Calculated properties

Calculations on ordered Sn₀.₇₅Ge₀.₂₅O₂ (space group P2) (-1% uniaxial strain along [010]) with rigid-ion Morse (force field) yield a V/N of 11.1 Å3/atom.